First-principles data

Task: estimate the r2SCAN+rVV10 result for the reaction Zr-O + NH3 → Zr-NH2 + H-O of one molecule with one Zr-O bond in ZrO₂ in the amorphous state (at one 2.02 Å bond picked as typical, with the attacked Zr bonded to 7 O, and the leaving O to 3 Zr at angles of 107° and 145° to the bond, with the molecule beside it, before it reacts) (remark: a learned potential made the glass; other bonds change too).
Answer: distance from the attacked Zr to the leaving O 2.08 Å, distance from the attacked Zr to the molecule's N 3.01 Å, distance from the molecule's N to the transferred H 1.02 Å and distance from the leaving O to the transferred H 1.61 Å